Calculated properties

At the DFT (PBEsol) level, CdZnF$_{4}$ (space group Cmmm) (P = 12 GPa) shows a cell parameter a of 6.700 Å, a unit-cell edge length b of 6.712 Å, a cell length c of 3.242 Å, a crystal density of 5.781 g/cm³, an average distance from each atom to its closest neighbor of 1.991 Å and a shortest bond length from F to its first coordination sphere of 1.917 Å.

At the rev-vdW-DF2 level, Ge$_{2}$BiSb$_{3}$Te$_{8}$ (space group R3m) (-0.75% (0001) biaxial strain) shows a cell parameter a of 4.268 Å, a cell length c of 83.33 Å, a crystal density of 6.594 g/cm³, an average distance from each atom to its closest neighbor of 2.999 Å, a shortest bond length from Te to its first coordination sphere of 2.846 Å and a maximum distance from Te to its first-shell neighbors of 3.256 Å.